formula & symmetry & system & observed & functional & remark & highest zone-center phonon frequency [cm⁻¹] \\
\hline
Li2InAlSeS3 & P1 & (001) plane strained biaxially by +1.6%, remaining dimensions unchanged & - & PET-MAD-S 1.6 (machine-learned potential) & without LO-TO splitting & 420 \\
CoCuSn4 & P4/mmm & - & - & DFT-PBEsol & without LO-TO splitting & 188 \\
Y3ZrO & Pm-3m & - & - & DFT (LDA) & without LO-TO splitting & 345 \\
CsSnGaF6 & P1 & - & - & DFT (r2SCAN) & doubtful: this method may have relaxed the cell to another structure than the given one; without LO-TO splitting & 568 \\
In4P3Sb & R3m & - & - & DFT-PBEsol & without LO-TO splitting & 315 \\
Ga4NAs2Sb & I-42m & at 1 GPa & - & MACE-MPA-0 (machine-learned potential) & without LO-TO splitting & 348 \\
SrPbFeBiO6 & F-43m & on the lattice of SrPbFeNbO6 & - & DFT (r2SCAN) & without LO-TO splitting & 714 \\
chalcopyrite AgGaTe2 & - & uniaxial [110] strain of -0.75% & - & DFT-PBEsol & without LO-TO splitting & 201 \\
PtNb2S4Se2 & C2/m & - & - & r2SCAN+D3(BJ) & without LO-TO splitting & 382 \\
NbZnIn2 & P4/mmm & - & - & DFT-PBEsol & without LO-TO splitting & 208 \\
rock-salt InSe & Fm-3m & +2.25% biaxial strain in the (001) plane, other dimensions held & unstrained InSe (γ (3R), R3m): highest zone-centre phonon 225 cm⁻¹ (single crystal, A1 nonpolar mode, Raman scattering) & optB88-vdW & without LO-TO splitting & 96 \\
NbRuCu & I4mm & - & - & DFT-PBEsol & without LO-TO splitting & 241 \\
CaY2SnO6 & R3 & +1.5% (10-10) biaxial strain & - & DFT-PBEsol & without LO-TO splitting & 574 \\
Hf2RhAg3 & P4mm & - & - & DFT (r2SCAN) & without LO-TO splitting & 175 \\
Na3F2Cl & P-3m1 & - & - & WC & without LO-TO splitting & 309 \\
Be3ZnSe4 & P-43m & pressure: 10 GPa & - & DFT-PBEsol & without LO-TO splitting & 624 \\